Simulation summary

RbTlIn$_2$Se$_2$ in P$\bar{1}$, No. 2 was studied in PBEsol (remark: doubtful: the cell and its end members may not have kept one structure), where its RbInSe–TlInSe mixing energy (Cmcm endmembers as reference) equals -15.37 meV per atom.